| crystal | space group | case | theory | result |
|---|---|---|---|---|
| ordered GaSb0.5As0.5 | No. 31 | 2 + 2 superlattice | PBE | mean distance from As to its 4 nearest neighbours 2.525 Å |
| AlGaAsP | No. 7 | 2 + 2 superlattice | PBEsol | mean distance from As to its 4 nearest neighbours 2.446 Å; mean distance from P to its 4 nearest neighbours 2.369 Å |